DFT results

AgHgSBr (space group Pmma), electrons by r²SCAN with spin–orbit coupling => peak thermoelectric power factor per relaxation time at 300 K 2.4 ×10¹⁰ W/(m K² s), peak thermoelectric power factor per relaxation time at 600 K 6.7 ×10¹⁰ W/(m K² s), peak thermoelectric power factor per relaxation time at 900 K 12 ×10¹⁰ W/(m K² s)